Calculated properties

When NiAuSn8 (C222) is calculated with GGA-PBE, the bulk modulus B is 54 GPa.
When KLaTi2O6 (Fm-3m) is calculated with PBE+U, the bulk modulus B is 176 GPa.